DFT results

| Formula | Case | Method | Remark | Result |
|---|---|---|---|---|
| bimolecular oxidative-addition reaction between Ir(CH2CHCH2)(CO)3(g) and H2O(g) producing IrH(CH2CHCH2)(OH)(CO)3(g) | - | r2SCAN-D4//ωB97X-D3(BJ) | the same calculation in ωB97M-V missed its lab check on activation energies | 298 K activation enthalpy for the singlet channel measured from the separated-reactant asymptote 169.9 kJ mol⁻¹ |
| the gas-phase reaction P(OMe)3 + H2O → P(OH)(OMe)2 + MeOH | - | ωB97M(2)//PBE0-D3(BJ) | not checked against measurements; the barrier from the reactants' complex may be much higher | enthalpy of activation at 298 K (one step, relative to separated reactants) 156.7 kJ mol⁻¹ |
| gas-phase reaction Ti(OMe)4 + H2 → TiH(OMe)3 + MeOH | - | ωB97M(2)//PBE0-D3(BJ) | not checked against measurements | enthalpy of activation at 298 K (one step, relative to separated reactants) 137.7 kJ mol⁻¹ |
| gas-phase reaction TaCl4(NEtMe) → TaCl4(NHMe) + C2H4 | - | PBE0-D3(BJ) | not checked against measurements | one-step enthalpy of the transition state relative to the reactants at 298 K 266.4 kJ mol⁻¹; molar entropy of activation for one step at 298 K and 1 bar 11 J/(mol K) |
| gas-phase reaction Hf(OMe)4 + NH3 → Hf(NH2)(OMe)3 + MeOH | - | CCSD(T)//PBE0-D3(BJ) | not checked against measurements; the saddle lies below the separated products; the barrier from the reactants' complex may be much higher | enthalpy of activation at 298 K (one step, relative to separated reactants) 39.3 kJ mol⁻¹ |
| the gas-phase reaction WCp2H2 + H2O → WCp2H(OH) + H2 | - | PBE0-D3(BJ) | not checked against measurements; the barrier from the reactants' complex may be much higher | enthalpy of activation at 298 K (one step, relative to separated reactants) 202.3 kJ mol⁻¹; ΔS^‡ of the elementary step at 298 K and 1 bar, vs. separated reactants -146 J/(mol K) |
| the gas-phase reaction AlH2(NEtMe) → AlH + HNEtMe | - | r2SCAN-D4//PBE0-D3(BJ) | not checked against measurements; the program warned about an electronic state | one-step enthalpy of the transition state relative to the reactants at 298 K 257.5 kJ mol⁻¹ |
| gas-phase reaction Al(CH3CH(CH3)O)(CH3)2 + SiH3NHSiH3 → Al(CH3CH(CH3)O)(N(SiH3)2)(CH3) + CH4 | second reactant: a molecular model of an imide bridge; surface modeled: silicon nitride | PBE0-D3(BJ)//ωB97X-D3(BJ) | not checked against measurements | 298 K activation enthalpy for the singlet channel measured from the separated-reactant asymptote 2.4 kJ mol⁻¹ |
| gas-phase reaction SnMe3(nBu) → SnHMe3 + C4H8 | C4H8: 1-butene | CCSD(T)//PBE0-D3(BJ) | not checked against measurements | one-step enthalpy of the transition state relative to the reactants at 298 K 316.5 kJ mol⁻¹ |
| gas-phase reaction SnMe3(NHEt) → SnMe3(NH2) + C2H4 | - | ωB97M-V//PBE0-D3(BJ) | not checked against measurements | one-step enthalpy of the transition state relative to the reactants at 298 K 256.4 kJ mol⁻¹; single-step barrier height in Gibbs free energy at 298 K and 1 bar 257 kJ mol⁻¹; single-step barrier height in Gibbs free energy at 500 K and 1 bar 257 kJ mol⁻¹; single-step barrier height in Gibbs free energy at 700 K and 1 bar 258 kJ mol⁻¹ |
| gas-phase reaction HfEt(OMe)3 → HfH(OMe)3 + C2H4 | - | PBE0-D3(BJ) | not checked against measurements | one-step enthalpy of the transition state relative to the reactants at 298 K 149.0 kJ mol⁻¹; molar entropy of activation for one step at 298 K and 1 bar -11 J/(mol K) |
| the gas-phase reaction Al(CH3CH(CH3)O)(N(CH3)2)2 → Al(CH3CH(CH2)O)(N(CH3)2) + HN(CH3)2 | - | PBE0-D3(BJ) | the same calculation in ωB97M-V missed its lab check on main-group barriers; the saddle lies below the separated products | Eyring activation enthalpy at 298 K (single step) 146.1 kJ mol⁻¹; S(TS) − S(reactants) at 298 K and 1 bar, single step -22 J/(mol K) |